DFT results

NH3 adsorbed on bare Si(111), with adatoms and rest atoms (2×2), coverage 0.65 per nm², intact / RPA@PBEsol//r2SCAN+rVV10 (remark: this method missed its lab check) / adsorbate binding energy Eb (more negative = stronger binding) -0.76 eV
2,2,6,6-tetramethyl-3,5-heptanedione (enol) adsorbed on amorphous Al2O3 with 7.2 OH per nm², molecularly adsorbed at 0.45 per nm² / r2SCAN+rVV10 (remark: not checked against measurements; one small patch, and a learned potential made the glass; the surface is metastable, as it has a lower form) / adsorbate binding energy Eb (more negative = stronger binding) -1.48 eV
atomic Cl adsorbed on α-quartz SiO2(0001) with 9.7 F per nm², coverage of 0.70 nm⁻² / RPBE-D3//r2SCAN+rVV10 (remark: not checked against measurements) / adsorbate binding energy Eb (more negative = stronger binding) -0.11 eV / adsorption energy using one-half the total energy of free Cl2 as the zero 1.18 eV
SiMe2Cl2 adsorbed on bare Ru(0001), coverage 0.99 per nm², intact / vdW-DF2 (remark: the same calculation in r2SCAN+rVV10 missed its lab check; at best metastable, as a reacted form is lower in r2SCAN+rVV10) / adsorbate binding energy Eb (more negative = stronger binding) -0.45 eV
CH3 adsorbed on Ir(111) precovered with 7.8 CH3 per nm², 1.03 nm² cell / r2SCAN+rVV10//rev-vdW-DF2 (remark: the same calculation in rev-vdW-DF2 missed its lab check on clean surfaces) / adsorption energy ΔE_ads (exothermic negative) -1.20 eV / ΔΔE_ads vs. clean surface (positive = weaker binding) 0.96 eV
adsorbed Cl2 on 4H-SiC(0001):OH with every surface Si site bearing one OH, molecularly adsorbed at 1.02 per nm² / HSE06-D3//r2SCAN+rVV10 (remark: not checked against measurements; an idealized termination) / adsorbate binding energy Eb (more negative = stronger binding) -0.24 eV
SiHF3 adsorbate on Rh(111) / optB88-vdW//rev-vdW-DF2 (remark: the same calculation in rev-vdW-DF2 missed its lab check; some starts fell apart, so it may be short-lived) / adsorption energy ΔE_ads (exothermic negative) -0.30 eV / reaction energy to form it from the gases HF, SiH4 and H2 -4.37 eV
C2H4 adsorbed on the bare (111) facet of Cu, molecularly adsorbed at 1.14 per nm² / vdW-DF2 (remark: the same calculation in r2SCAN+rVV10 missed its lab check) / adsorbate binding energy Eb (more negative = stronger binding) -0.22 eV